{"compound": "RbK5Cl6", "space_group": "C2/m", "system": "+2.25% biaxial strain in the (100) plane, other dimensions held", "method": "PBE+D3", "calculated band gap [eV]": 4.78}
{"compound": "Al5PAs4", "space_group": "Cm", "system": "constrained to the Ga5PAs4 lattice", "method": "PBE0", "calculated band gap [eV]": 2.75}
{"compound": "YScInN3", "space_group": "Cm", "method": "DFT (PBEsol)", "calculated band gap [eV]": 0.90}
{"compound": "Ge3Si11", "space_group": "R3m", "system": "+1% axial strain in the [0001] direction", "method": "DFT (PBEsol)", "mean transverse strain [%]": -0.170}
{"compound": "AcN", "space_group": "P63mc", "system": "+1.5% biaxial strain in the (0001) plane", "method": "DFT (r2SCAN)", "energy relative to the unstrained cell [meV/atom]": 2.345, "mean in-plane stress, positive in tension [GPa]": 1.009}
{"compound": "NaAgIn2S4", "space_group": "C2/m", "system": "at a pressure of 3 GPa", "method": "DFT-LDA", "calculated smallest direct gap [eV]": 0.959}
{"compound": "C", "space_group": "Fd-3m", "system": "+1% biaxial strain in the (001) plane, other dimensions held", "expt.": "unstrained C (diamond, Fd-3m): band gap 5.47 eV (300 K)", "method": "SCC-DFTB (tight binding)", "calculated band gap [eV]": 6.56}
{"compound": "Ga4ScAlN6", "space_group": "Cm", "system": "-1.2% axial strain in the [001] direction", "method": "DFT (r2SCAN)", "volume [Å³ per atom]": 11.6}
{"compound": "SnPbSSe", "space_group": "R3m", "method": "DFT (r2SCAN)", "volume [Å³ per atom]": 27.2}
{"compound": "SnGeO4", "space_group": "I-4m2", "system": "+2.4% uniaxial strain along [001]", "method": "HSE06@PBE", "calculated smallest direct gap [eV]": 3.004}
{"compound": "In8NAs4Sb3", "space_group": "P3m1", "method": "DFT (PBEsol)", "density [g/cm³]": 5.754, "mean distance to the nearest neighbour [Å]": 2.596, "lattice constant a [Å]": 4.316, "lattice constant c [Å]": 28.59, "mean distance from the In site to its first shell of neighbours [Å]": 2.651}
{"compound": "Ta3Nb5", "space_group": "Pmmm", "method": "DFT (PBEsol)", "density of states within about 0.2 eV of the Fermi level [states/eV per atom]": 1.421}
{"compound": "WTaSiN", "space_group": "Pmm2", "method": "revPBE", "density of states within about 0.2 eV of the Fermi level [states/eV per atom]": 0.390, "mean Fermi velocity [10⁵ m/s]": 4.500}
{"compound": "BaAl2", "space_group": "Fd-3m", "method": "PET-OMat-S (machine-learned potential)", "volume [Å³ per atom]": 26.0}
{"compound": "Pb3Nb2O8", "space_group": "C2", "method": "DFT (PBEsol)", "volume [Å³ per atom]": 15.7}
{"compound": "V6AlSb", "space_group": "Pm-3", "method": "DFT (PBEsol)", "remark": "doubtful: it includes the strain energy of another functional's geometry", "formation energy [eV per atom]": -0.16}